Crystal  Method  Remark  lg(k_des/s⁻¹) at T = 200 °C  lg(k_des/s⁻¹) at T = 300 °C  lg(k_des/s⁻¹) at T = 400 °C
NO adsorbed on Al-terminated Ni2Al3(10-11)  detailed balance with unit sticking on rev-vdW-DF2  this method missed its lab check on binding energies  -26.7  -19.0  -13.7